Calculated properties

At the r²SCAN ΔSCF on HSE06 geometries level, a Hf atom (bonded to 5 O at 1.92 to 2.18 Å; 2.2 Å from the defect's centre; 1.2 Å into the monoclinic HfO2 from the interface) at an O vacancy (charge +2; 0.7 Å into the monoclinic HfO2 from the interface) in a stack of HfO2 (monoclinic, (001) orientation) on SiO2 (amorphous) (remark: atoms' shifts narrowly missed their lab check; one small model of the interface; the frozen core made Hf's shifts 21% too large in test molecules) shows a core-level Hf 4f binding-energy shift (relative to the same atom without the defect) of 1.28 eV.